First-principles data

When an In atom (bonded to 5 O; 3.21 Å from the defect) at interstitial H (charge -1; as a hydroxyl; nearest metals In at 2.6 Å, In at 2.7 Å, In at 3.0 Å, In at 3.2 Å and In at 3.2 Å) in amorphous In$_{2}$O$_{3}$ (a-In$_{2}$O$_{3}$) is calculated with HSE06 on r2SCAN geometries (remark: such values missed their lab check, which had only other elements; a learned potential made the glass; it may ionize in a larger cell; metals trap two of the electrons, and in HSE06 such forms are almost never as stable as charge +1; includes a lasting rearrangement of the glass), the C_Q(¹¹⁵In) is 210 MHz.

When free-standing wz-GaN(10$\bar{1}$0) (bulk space group P6_3mc, thickness of 5 cation layers) (pristine surface) is calculated with one-shot HSE06 on r2SCAN+rVV10 orbitals and geometries (remark: not checked against measurements; the k-mesh can miss a band edge), the χ (bulk CBM, two-surface average) is 3.45 eV.

When As$_{Mo}$ in 2H-moly disulfide (P6$_{3}$/mmc) is calculated with r2SCAN+rVV10 with HSE06 band edges (remark: this method missed its lab check on levels), the zero-phonon line (ZPL) for electron capture at q = 0 is 1.10 eV, the Franck–Condon relaxation energy on electron trapping by the 0 charge state is 0.06 eV and the FWHM at 300 K of the luminescence from electron capture by a centre of charge 0 is 0.13 eV.

When W$_{Co}$ in cobalt metal (Fm$\bar{3}$m) is calculated with RPBE, the m$_{loc}$ (solute) is -0.5 μ_B and the ΔM$_{tot}$ (defective minus pristine cell) is -4.6 μ_B.

When the V_Al–F complex in niobium trialuminide (I4/mmm) (lowest in energy of the symmetry-distinct Al sites, F coordination: 1 Al + 2 Nb, incl. vacancy formation, reference states: gaseous F$_{2}$ for F, pure element for the removed Al) is calculated with RPBE on rescaled r2SCAN geometries (remark: not checked against measurements), the solution energy without ZPE correction is 0.40 eV and the ZPE-corrected solution energy (ZPE from r2SCAN) is 0.43 eV.

We ran HSE06 on r2SCAN geometries on the three-layer (111) twin lamella in beryllium selenide (F$\bar{4}$3m) (two interfaces together, periodic repeat of 54 Å) (remark: not checked against measurements) and found that its calculated band gap of the perfect crystal is 3.487 eV.

When a neutral Ne atom interacting with a neutral Ni atom in vacuum (spin-polarized (unrestricted), lowest state found) is calculated with scalar-relativistic r2SCAN, the net unpaired electron count at an internuclear distance of 1 Å is 0.00, the net unpaired electron count at an internuclear distance of 1.1 Å is 0.00, the net unpaired electron count at an internuclear distance of 1.2 Å is 0.00, the net unpaired electron count at an internuclear distance of 1.3 Å is 0.00, the net unpaired electron count at an internuclear distance of 1.4 Å is 0.00 and the net unpaired electron count at an internuclear distance of 1.6 Å is 2.

We ran RPBE on an isolated Cu adatom on a pseudomorphic Re monolayer on Ru(0001) (remark: not checked against measurements; the added element's arrangement is assumed) and found that its hopping barrier along the easiest diffusion direction is 0.118 eV.

When Ge-H bond cleavage in Ge(GeH$_{3}$)$_{2}$(SiH$_{3}$)-H (a cluster model of SiGe) by F⁻ in aqueous solution (direct reaction in 1 M etchant without forming an adduct, 3 extra explicit solvent waters) is calculated with r2SCAN-D4/SMD//B3LYP-D4 (remark: this method missed its lab check; ωB97M-V's barriers for Ge and SiGe are far above those from measured etch rates), the overall free-energy barrier ΔG‡ (25 °C, largest climb from the reactants or any earlier minimum) is 157.2 kJ/mol and the log10 of the reaction rate per bond in 1/s from the Eyring equation at 25 °C with 1 M etchant is -14.7.

We ran RPBE//rev-vdW-DF2 on MoO$_{2}$(NH$_{2}$)Cl$_{2}$* → MoO$_{2}$(HCl)(NH)Cl* on the Mo/N-terminated β-Mo$_{2}$N(001) surface (remark: this method puts whole depositions too far uphill) and found that its reaction energy E$_{rxn}$, non-interacting separate adsorbates is 1.37 eV.

We ran PBEsol ΔSCF on r2SCAN+rVV10 geometries on a surface Hf atom (bonded to 6 O, and to Cl of the adsorbate; 1.6 Å below the adsorbate-free surface's top heavy atom; one of 3 alike) beside reacted SiCl4 (split into Cl3Si (on Hf and O) and Cl (on Hf)) on ($\bar{1}$11)-oriented monoclinic HfO$_{2}$ after surface hydroxylation (2.3 × 10¹⁴ terminal and 2.3 × 10¹⁴ bridging OH groups/cm²) (coverage = 0.76/nm2) (remark: its lab check passed, but had no case like this; its calibration, in a metal, may not carry over; other products may be lower; less sure for a transition metal in a compound) and found that its Hf 4f7/2 core-electron binding energy (CEBE) from the adsorbate-free substrate's vacuum level on a scale anchored to one measured line is 21.27 eV.

We ran HSE06 on r2SCAN geometries on a Zn atom (bonded to 4 O; 2.85 Å from the defect) at interstitial H (charge +1; as a hydroxyl; nearest metals Ga at 2.4 Å, Zn at 2.5 Å, Ga at 2.7 Å, Ga at 2.8 Å and Zn at 2.8 Å) in non-crystalline Ga-Zn oxide of metal composition Ga:Zn = 2:1 (remark: such values missed their lab check; a learned potential made the glass) and found that its ⁶⁷Zn quadrupolar coupling constant C_Q is 33.6 MHz.

When the gas-phase dissociation Mg(iPr)Cl⁺ → MgCl⁺ + iPr is calculated with ωB97M-V//ωB97X-D3(BJ) (remark: not checked against measurements), the dissociation energy at 0 K is 1.83 eV.

When the reaction Hdmap* → dmap* + H* on Ni(111) (Hdmap: 1-dimethylamino-2-propanol, dmap: 1-dimethylamino-2-propoxide) is calculated with r2SCAN+rVV10//rev-vdW-DF2 (remark: not checked against measurements), the reaction energy E$_{rxn}$, non-interacting separate adsorbates is -1.24 eV.

When the etch step (*Si)SiCl3 + HCl(g) → *SiH + SiCl4(g) (HCl breaking the last Si-Si back bond; once the site has reacted with 2 HCl) on Si(111) with one H on each top Si atom (in-plane supercell area: 1.15 nm2) is calculated with HSE06-D3(BJ)//r2SCAN+rVV10 (remark: not checked against measurements), the initial-state adsorption energy E$_{ads}$ (negative values indicate binding) is -0.21 eV and the reaction energy from the separated reactants to the separated products, at the best site found is -1.03 eV.

When the gas-phase dissociative ionization e⁻ + Hf(SiMe3)Cl3 → Hf(SiMe3)Cl2⁺ (rearranged) + Cl + 2 e⁻ is calculated with ωB97M-V//ωB97X-D3(BJ) (remark: not checked against measurements), the minimum energy thermochemically required for the reaction at 0 K is 11.60 eV.

When substitutional Al on one Si site 1.9 Å below the Si-terminated PtSi(011) surface (c > a > b cell setting) is calculated with r2SCAN+rVV10 on rescaled rev-vdW-DF2 geometries (remark: the same calculation in rev-vdW-DF2 missed its lab check on pure metals), the substitutional energy of Al at the Si site (μ_Al and μ_Si from the pure solids) is -0.60 eV and the E$_{seg}$ (vs. equivalent site 5.1 Å deep, negative when this site is preferred) is 0.29 eV.

When ScCl$_{2}$⁻ formation by electron attachment to gas-phase ScCl$_{2}$Br with loss of a neutral bromine atom is calculated with ωB97M-V//ωB97X-D3(BJ) (remark: not checked against measurements), the minimum energy thermochemically required for the reaction at 0 K is 2.77 eV.

We ran RPBE//rev-vdW-DF2 on CH2CCCCH adsorbed on Mo(110) (remark: the same calculation in rev-vdW-DF2 missed its lab check) and found that its formation energy ΔE$_{f}$ with respect to gaseous CH$_{4}$ and H$_{2}$ is 5.94 eV.

When the reaction Si-CH3 + H2 → Si-H + CH4 of one molecule with one Si-CH3 bond in a-SiCN:H with 39 at.% H (modeled as Si$_{36}$N$_{22}$C$_{28}$H$_{54}$) (attack on Si bonded to 2 N and 2 C, cleaving one 1.87 Å bond to C that carries 3 H and 1 Si, at 109°, 110° and 114° to that bond, site chosen for low TS energy) is calculated with r2SCAN+rVV10 (remark: this method missed its lab check on reaction energies; the glass is a bond-switching model), the reaction Gibbs energy including by-product desorption to the gas phase at 25 °C and 1 bar of each gas is -0.23 eV, the reaction Gibbs energy including by-product desorption to the gas phase at 400 °C and 1 bar of each gas is -0.29 eV and the reaction Gibbs energy including by-product desorption to the gas phase at 900 °C and 1 bar of each gas is -0.30 eV.

We ran r2SCAN+rVV10 on a Mo atom (in Cl2H2MoNO; bonded to O, N and 2 Cl, and to O of the surface) of the adsorbed product of the step O-MoOCl3* + NH3 → O-MoOCl2(NH2)* + HCl (earlier: MoOCl4 binds at O-H and loses Cl as HCl) on hydroxylated α-cristobalite SiO$_{2}$(101) (single silanols, 4.9 OH/nm²) (coverage = 0.61/nm2) (remark: the product may have lower forms) and found that its r(Mo-O) is 1.65 Å, its r(Mo-N) is 1.90 Å, its shortest Mo–Cl bond length is 2.38 Å, its longest Mo–Cl bond length is 2.40 Å, its Mo(adsorbate)-O(surface) bond distance is 1.88 Å and its height relative to the topmost heavy atom of the surface before adsorption is 1.6 Å.

We ran r2SCAN-D4/SMD//B3LYP-D4 on the aqueous-phase reaction between HF and GeCl(OH)$_{3}$ forming HCl and GeF(OH)$_{3}$ (non-ionized species at 1 mol·L⁻¹ in pure water, solvent not modeled explicitly) (remark: checked against only a few measurements; the continuum hydrates HF too weakly) and found that its Δ$_{r}$G(25 °C) is 3.9 kJ/mol.

When the aqueous Ga(OH)$_{2}$(H$_{2}$O)-NHGa(OH)$_{2}$(H$_{2}$O) + Cl⁻ reaction (Ga–N cleavage, GaN cluster model) (3 additional explicit H₂O, etchant at 1 mol L⁻¹, alternative pathway (direct, no adduct) rather than the lowest found) is calculated with LC-ωPBE-D3(BJ)/SMD//B3LYP-D4 (remark: this method missed its lab check; the metal has fewer neighbors than in many solids, so may react far more easily than its film; the metal may hold too few waters; ωB97M-V's barriers on metals are below measured ones; forms with a further bridge, which can be much lower, were left out), the overall free-energy barrier ΔG‡ (25 °C, largest climb from the reactants or any earlier minimum) is 58.7 kJ/mol.

We ran r2SCAN+rVV10 on Fe_Se defect in a free-standing 2H-MoSe$_{2}$ monolayer (remark: a lower bound, as the guest's own compounds aren't counted; not checked against measurements) and found that its ΔE$_{f}$, neutral charge state, Mo-rich, Fe supplied by bcc Fe is 2.82 eV and its ΔE$_{f}$, neutral charge state, Se-rich, Fe supplied by bcc Fe is 3.84 eV.